1. TiC (P-6m2): WC (remark: doubtful) ⟨v_F⟩ 2.413 10⁵ m/s
2. L12 Pt₃Ag (Pm-3m): OFR2 ⟨v_F⟩ 4.315 10⁵ m/s